{"formula": "Σ5 (310)[001] symmetric tilt grain boundary in fcc Cu", "case": "pulled along its normal at 0 K with the lateral lattice held, 40-site bicrystal 3.6 Å across at its narrowest with boundaries 12 Å apart", "xc": "r2SCAN", "remark": "not checked against measurements", "change in the ideal tensile strength from the perfect crystal's (that being pulled the same way in its smallest cell) [%]": -27.0}
{"formula": "Σ3 (112)[1-10] symmetric tilt grain boundary in bcc Mo", "case": "pulled along its normal at 0 K with the lateral lattice held, 20-site bicrystal 2.7 Å across at its narrowest with boundaries 13 Å apart", "xc": "PBEsol", "remark": "not checked against measurements; too small to tell from the scatter between runs", "change in the ideal tensile strength from the perfect crystal's (that being pulled the same way in its smallest cell) [%]": -6.0}